compound & symmetry & system & theory & remark & surface energy σ [J/m2] & experimental value \\
\hline
rock-salt HfC & Fm-3m & (001) surface, 6.9 Å film & PBE & doubtful: it includes the strain energy of another functional's geometry & 1.78 & HfC (phase not stated): mean surface energy 2.13 J/m² (1723 K, multiphase equilibrium) \\